DFT results

Q: What does PBEsol on HSE06 geometries give for an O vacancy (charge +2; 2.6 Å into the amorphous In2O3 from the interface; nearest its centre are O at 2.0 Å, In at 2.1 Å and O at 2.3 Å) in a stack of non-crystalline HfO2 layer over a non-crystalline In2O3 underlayer (remark: atoms' shifts narrowly missed their lab check; one small model of the interface; includes a wider rearrangement of the stack)?
A: The initial-state O 1s binding-energy shift caused by the defect (one atom 3.7 Å from the defect's centre) is 0.26 eV, the initial-state In 3d binding-energy shift caused by the defect (one atom 3.7 Å from the defect's centre) is 0.28 eV, the initial-state O 1s binding-energy shift caused by the defect (one atom 3.8 Å from the defect's centre, the lower in value of 2 sorts there) is 0.51 eV and the initial-state O 1s binding-energy shift caused by the defect (one atom 3.8 Å from the defect's centre, the higher in value of 2 sorts there) is 0.97 eV.

Q: What does PBEsol on HSE06 geometries give for an O vacancy (charge 0; 1.0 Å into the amorphous Al2O3 from the interface; nearest its centre are Al at 1.4 Å, Al at 1.7 Å and Al at 1.9 Å) in a stack of a-Al2O3/β-Ga2O3(-201) (remark: atoms' shifts narrowly missed their lab check; one small model of the interface; the glass has partly ordered)?
A: The initial-state O 1s binding-energy shift caused by the defect (one atom 2.6 Å from the defect's centre, the higher in value of 2 sorts there) is 0.31 eV, the initial-state O 1s binding-energy shift caused by the defect (one atom 2.7 Å from the defect's centre) is 0.25 eV, the initial-state O 1s binding-energy shift caused by the defect (mean over 2 atoms 2.8 Å from the defect's centre) is 0.05 eV, the initial-state O 1s binding-energy shift caused by the defect (one atom 2.9 Å from the defect's centre) is 0.05 eV, the initial-state Al 2p binding-energy shift caused by the defect (one atom 3.0 Å from the defect's centre) is 0.06 eV and the initial-state O 1s binding-energy shift caused by the defect (one atom 3.1 Å from the defect's centre) is 0.04 eV.